Computed values

formula & space group & case & functional & remark & result \\
\hline
orthorhombic Pt2Ta & Immm & neutral H_i defect, simulation box of 27 atoms & hybrid DFT (HSE06) & - & density of states within about 0.4 eV of the Fermi energy 0.399 states/eV per atom \\
Sc2V2O7 & C2/m & - & DFT (r2SCAN) & - & a-axis length 6.251 angstrom; cell parameter along the b axis 8.914 angstrom; lattice parameter c 5.091 angstrom; conventional-cell β 99.97 ° \\
tetragonal PtRuW2 & I4/mmm & - & r2SCAN+SOC & - & mean atomic volume 14.9 A^3/atom \\
trigonal Al2Ga3InN6(10-10) & P31m & 9.6 Å slab & DFT-PBEsol & - & EA 4.16 eV \\
rhombohedral RhLa2Se(11-20) & R-3m & 6.2 Å slab & DFT-PBEsol & - & workfunction 3.07 eV \\
tetragonal VZn2AcN4 & I-42m & neutral vanadium-on-Ac antisite defect, simulation box of 32 atoms & DFT (r2SCAN) & - & calculated largest spacing between adjacent energy levels near the Fermi level 0.782 eV; calculated occupied-unoccupied gap 0.782 eV \\
Nb6RuIn & Pm-3 & neutral Ru vacancy, 32-atom cell, from the pure elements & SevenNet-l3i5 (machine-learned potential) & - & formation enthalpy 3.66 eV \\
Ru4Ir4Co & I4/mmm & (100) surface, 8.0 Å film & DFT-PBEsol & - & surface formation energy 3.47 J/m^2 \\
hexagonal Fe3As(10-10) & P63/mmc & 13.0 Å slab & HSE03 & doubtful & workfunction 4.51 eV \\
Ru6Cu2IrCo6 & Cm & - & DFT (r2SCAN) & not the ground state; doubtful: it includes the strain energy of another functional's geometry & formation energy 0.24 eV per atom \\
ScGeBiTe4 & R3m & - & r2SCAN+rVV10 & - & formation energy -0.59 eV per atom \\
Al5PSb2As2 & Cm & - & PET-MAD-S 1.6 (machine-learned potential) & - & formation energy -0.46 eV per atom \\
tetragonal Ta3HfC4 & I4/mmm & neutral v_Ta defect (site 2 of 2), simulation box of 32 atoms & DFT-PBEsol & - & density of states within about 0.4 eV of the Fermi energy 0.256 states/eV per atom \\
rhombohedral AuPt3NiSc & R3m & - & MACE-MPA-0 (machine-learned potential) & - & Debye temperature from elastic constants 264.3 K \\
trigonal ZrHfSe3Te & P-3m1 & neutral v_Zr defect, simulation box of 36 atoms & r2SCAN+D3(BJ)-ATM & - & density of states within about 0.4 eV of the Fermi energy 0.121 states/eV per atom \\
monoclinic YLaSiO5 & Pc & In_Si defect (site 1 of 2), substitution level 1/4 & HISS & doubtful & calculated largest spacing between adjacent energy levels near the Fermi level 3.133 eV \\